Simulation summary

formula & symmetry & functional & result \\
\hline
Ag3RhF6 (silver rhodium fluoride) & Fmmm, no. 69 & r²SCAN & mean Bader basin volume (Ag) 21.0 Å³; mean Bader basin volume (Rh) 11.7 Å³; mean Bader basin volume (F) 12.7 Å³ \\
intermetallic La2Pd4ZnSn3 & P-4m2, no. 115 & r²SCAN & volume 22 Å³ per atom \\
Cs2AgAlSb2 (cesium silver aluminum antimonide) & Ibam, no. 72 & r2SCAN+rVV10 & field gradient Vzz (Cs) 1.25 ×10²¹ V/m²; field gradient's asymmetry (Cs) 0.95; quadrupole coupling size (Cs) 0.104 MHz; highest NQR line (Cs) 0.020 MHz; field gradient Vzz (Ag) 3.24 ×10²¹ V/m²; field gradient's asymmetry (Ag) 0.00 \\
Rb2ScInTe4 (rubidium scandium indium telluride) & I-42m, no. 121 & r2SCAN+rVV10 & hole mass (in the ab plane) 1.2 m_e; hole mass (along c) 2.9 m_e \\
Sn5SbTe4 & I4/m, no. 87 & r2SCAN+rVV10 & elastic constant (C11) 100 GPa; elastic constant (C12) 22.4 GPa; elastic constant (C13) 16.8 GPa; elastic constant (C33) 122 GPa; elastic constant (C44) 14.2 GPa; elastic constant (C66) 29.5 GPa \\
K4AuBr2Cl & P2/m & r2SCAN+rVV10 & hole mass (along b) 0.93 m_e; hole mass (at 4° from a) 8.6 m_e \\
CaMnTi(PO4)3 & Cc, no. 9 & HSE06 & calculated band gap 2.7 eV \\
Sr3Al2 & Cmmm & r²SCAN & formation energy -0.2 eV per atom \\
La2YAlC (lanthanum yttrium aluminum carbide) & P4/mmm, no. 123 & r²SCAN & shear modulus 44.1 GPa; Young's modulus 107 GPa; Poisson ratio 0.22; density 5.01 g/cm³; hydrostatic bulk modulus 63.4 GPa; universal anisotropy index 0.11 \\
LiMgMoCl6 & P-31c & r2SCAN+U shifted to the HSE06 gap & refractive index at 589 nm (across c) 1.95; refractive index at 589 nm (along c) 1.92 \\
Ba2FeUO6 (barium iron uranium oxide) & Fm-3m, no. 225 & r2SCAN+U & electron density of states mass 8.6 m_e; effective density of conduction states at 300 K 6.4e+20 per cm³; distance to the next conduction band of its spin 0.00 eV; distance to the conduction bottom of the other spin 1.03 eV; hole density of states mass 34 m_e; effective density of valence states at 300 K 4.9e+21 per cm³ \\
ScZr3C4 (scandium zirconium carbide) & P2/c, no. 13 & r²SCAN & states at the Fermi level 0.29 per eV per atom \\
intermetallic Dy2Ni2Al & Immm, no. 71 & r²SCAN & electrons per atom (filled shells, Dy 5d) 2.2; band centre from the Fermi level (filled shells, Dy 5d) -2.27 eV; electrons per atom (filled shells, Ni 3d) 8.9; band centre from the Fermi level (filled shells, Ni 3d) -2.03 eV; electrons per atom (filled shells, Al 3p) 2.5; band centre from the Fermi level (filled shells, Al 3p) -2.54 eV \\
CuMnIn4S8 (copper manganese indium sulfide) & R3m, no. 160 & r²SCAN & magnetisation 0.16 T; spin polarisation at Fermi level 100 % \\
Fe15Ir & Pm-3m & r²SCAN & magnetisation 2.49 T; spin polarisation at Fermi level -63 % \\
IrAsTe4 & P2/m, no. 10 & r2SCAN+rVV10 & states at the Fermi level per eV per atom of its element (Ir 5d) 0.44; states at the Fermi level per eV per atom of its element (As 4s) 0.15; states at the Fermi level per eV per atom of its element (As 4p) 0.14; states at the Fermi level per eV per atom of its element (Te 5s) 0.020; states at the Fermi level per eV per atom of its element (Te 5p) 0.44 \\